With r2SCAN meta-GGA, we obtain for KAuF4 (space group P4/mcc) a formation energy of -1.92 eV per atom.
Calculations on SiCl2 (space group C2/m) with r²SCAN+D4 yield a density of 1.80 g/cm³ and an energy above competing phases of 146 meV/atom.